Simulation summary

An O atom (bonded to 2 In and 1 Zn; to 2 In, 1 Ga and 1 Zn without the defect; 1.60 Å from the defect) at an O vacancy holding two H (charge +2; as one H on metal and a hydroxyl; the missing O was bonded to 1 In, 1 Ga and 2 Zn; nearest metals Ga at 1.9 Å, Zn at 2.1 Å, Zn at 2.5 Å, In at 2.6 Å and Ga at 3.5 Å) in InGaZnO₄ quenched into the amorphous state at 3 K ps⁻¹ was studied in r2SCAN (remark: such values missed their lab check; a learned potential made the glass; includes a lasting rearrangement of the glass), where its ¹⁷O C_Q equals 4.24 MHz and its quadrupolar asymmetry parameter ηQ equals 0.53. An O atom (bonded to 2 In and 1 Ga; to 3 In and 1 Ga without the defect; 1.92 Å from the defect) at an O vacancy (charge +2; the missing O was bonded to 2 In, 1 Ga and 1 Zn; nearest metals In at 2.1 Å, In at 2.3 Å, Ga at 2.4 Å, Zn at 2.9 Å and Ga at 3.3 Å) in amorphous multicomponent oxide with In, Ga and Zn cations in a mole ratio of 3:1:2 was studied in HSE06 on r2SCAN geometries (remark: such values missed their lab check; a learned potential made the glass; includes a lasting rearrangement of the glass), where its ¹⁷O C_Q equals 4.28 MHz. An O atom (bonded to 2 Ga and 2 Zn; 3.55 Å from the defect) at interstitial H (charge +1; as a hydroxyl; nearest metals Zn at 2.4 Å, Zn at 2.5 Å, Ga at 2.6 Å, Zn at 2.7 Å and In at 2.7 Å) in amorphous In-Ga-Zn oxide (In:Ga:Zn = 1:3:2) was studied in LAK on r2SCAN geometries (remark: such values missed their lab check; a learned potential made the glass), where its ¹⁷O C_Q equals -2.11 MHz. An O atom (bonded to 3 In and 1 Zn at 2.10 to 2.28 Å) (the higher in coupling of 2 such) in non-crystalline In-Zn oxide of metal composition In:Zn = 1:1 (defect-free, melt-quenched sample 1) was studied in r2SCAN (remark: such values missed their lab check; a learned potential made the glass), where its ¹⁷O C_Q equals -2.20 MHz and its quadrupolar asymmetry parameter ηQ equals 0.51. Within LAK on r2SCAN geometries, an O atom (bonded to 3 In and 1 Zn; to 2 In, 1 Ga and 1 Zn without the defect; 2.71 Å from the defect) at an O vacancy (charge +2; the missing O was bonded to 3 In and 1 Zn; nearest metals In at 2.2 Å, In at 2.2 Å, In at 2.4 Å, Zn at 2.9 Å and In at 3.6 Å) in amorphous In-Ga-Zn oxide (In:Ga:Zn = 2:1:1) (remark: such values missed their lab check; a learned potential made the glass; includes a lasting rearrangement of the glass) is found to have a ¹⁷O C_Q of 1.92 MHz. Within r2SCAN with semicore states, an O atom (bonded to 3 In at 2.04 to 2.17 Å) in amorphous multicomponent oxide with In, Ga and Zn cations in a mole ratio of 10:1:1 (defect-free, melt-quenched sample 4) (remark: such values missed their lab check; a learned potential made the glass) is found to have a ¹⁷O C_Q of 5.00 MHz. Within HSE06 on r2SCAN geometries, an O atom (bonded to 3 Ga; 2.98 Å from the defect) at interstitial H (charge -1; as H on metal; nearest metals Ga at 1.6 Å, Ga at 2.8 Å, Ga at 2.9 Å, Ga at 3.0 Å and Ga at 3.2 Å) in Ga₂O₃ (amorphous) (remark: such values missed their lab check; a learned potential made the glass; usually not the lowest form at this charge) is found to have a ¹⁷O C_Q of 4.45 MHz. Within r2SCAN, an O atom (bonded to 4 In; 2.90 Å from the defect) at interstitial H (charge +1; as a hydroxyl; nearest metals In at 2.6 Å, In at 2.6 Å, Ga at 2.8 Å, In at 2.8 Å and In at 3.2 Å) in amorphous In-Ga oxide (In:Ga = 3:1) (remark: such values missed their lab check; a learned potential made the glass; includes a lasting rearrangement of the glass) is found to have a ¹⁷O C_Q of -3.12 MHz and a quadrupolar asymmetry parameter ηQ of 0.30. Within r2SCAN with semicore states, an O atom (bonded to 2 Ga and 1 Zn at 1.79 to 1.93 Å) in non-crystalline Ga-Zn oxide of metal composition Ga:Zn = 5:1 (defect-free, melt-quenched sample 1) (remark: such values missed their lab check; a learned potential made the glass) is found to have a ¹⁷O C_Q of 4.52 MHz. Within HSE06 on r2SCAN geometries, an O atom (bonded to 2 In and 2 Zn at 1.94 to 2.36 Å) in amorphous multicomponent oxide with In, Ga and Zn cations in a mole ratio of 3:1:1 (defect-free, melt-quenched sample 4) (remark: such values missed their lab check; a learned potential made the glass) is found to have a ¹⁷O C_Q of -4.96 MHz. An O atom (bonded to 1 Ga and 3 Zn at 1.84 to 2.04 Å) in amorphous multicomponent oxide with In, Ga and Zn cations in a mole ratio of 2:1:2 (defect-free, melt-quenched sample 3) was studied in r2SCAN with semicore states (remark: such values missed their lab check; a learned potential made the glass; the sign means little, as η is near 1), where its ¹⁷O C_Q equals 2.16 MHz. Within LAK on r2SCAN geometries, an O atom (bonded to 2 In and 2 Zn; 2.70 Å from the defect) at interstitial H (charge -1; as H on metal; nearest metals Zn at 1.6 Å, Zn at 2.0 Å, Ga at 2.5 Å, In at 3.2 Å and In at 3.2 Å) in amorphous multicomponent oxide with In, Ga and Zn cations in a mole ratio of 4:2:3 (remark: such values missed their lab check; a learned potential made the glass; usually not the lowest form at this charge) is found to have a ¹⁷O C_Q of 2.49 MHz.